First-principles data

Task: estimate the r2SCAN meta-GGA result for monoclinic Mg2Cd3Sn3O8 [C2, no. 5].
Answer: conduction-band effective mass 1.04 mₑ